DFT results

DFT (PBEsol) predicts that Mn substituting for Ti at the (101) twin boundary in C54 TiSi2 (one solute atom per 0.80 nm², with a the shortest axis and c the longest) (remark: not checked against measurements) has an E_seg,min (from a substitutional site in bulk TiSi2, negative if bound) of -0.13 eV.

HSE06-D3(BJ)//r²SCAN+rVV10 predicts that the reaction O-Pd(acac)* + H2 → O-PdH* + Hacac (co-reactant's ligand exchange; following O-H* + Pd(acac)2 → O-Pd(acac)* + Hacac; the grafted Pd is bonded to one O and one OH of the surface) on hydroxylated α-cristobalite SiO2(101) (single silanols, 4.9 OH/nm²) (in-plane supercell area of 1.63 nm²) (remark: not checked against measurements) has an energy of adsorption of the unreacted species (exothermic taken as negative) of -0.09 eV, a net energy change from isolated reactants to isolated products of 1.05 eV, an energy of reaction with all products still adsorbed, relative to the isolated reactants of 0.01 eV and a desorption energy E_des of the gaseous product of 1.04 eV.